DFT results

crystal	symmetry	system	method	remark	vacuum work function [eV]
FePdSb4	P21/c	(010) surface, 9.5 Å film	r²SCAN	doubtful: the cells may differ in a second way, such as a distortion that only some of them made, so their differences needn't come from the stated change	4.47
NbTe₃	-	Zr_Nb center in a sheet, 1 in 8	r²SCAN	-	5.00
Sr2Ir2Sn	C2/c	(100) surface, 9.9 Å film	LDA	-	3.26
Rh4NiZn	C2/m	(010) surface, 3.9 Å film	BLYP+SOC	-	4.19
Sc₂AgGa₂(100) surface	P4/mbm, no. 127	10.1 Å film	optB88-vdW	-	3.43
mu-phase Ta₇Fe₆(101̄1) surface	-	12.5 Å film	r²SCAN	doubtful	4.14
YCuBi2	P4/nmm	(100) surface, 6.7 Å film	r²SCAN+D3(BJ)	-	4.16
La2IrPd	Fm-3m	(110) surface, 10.1 Å film	r²SCAN	-	2.64
Ta₂W₂MoS₁₀	-	neutral Ta_W center (site 1 of 2) in a sheet, 30-atom cell	GGA-PBEsol	-	5.82
Rh₅Ni₄(101) surface	I4/mmm, no. 139	6.6 Å film	GGA-PBEsol	-	5.00
PtSnNb2S8	Pm	sheet, 2 layers	optB88-vdW	-	6.04
LaAg₂Al₂(100) surface	P4/nmm, no. 129	11.0 Å film	GGA-PBEsol	-	3.85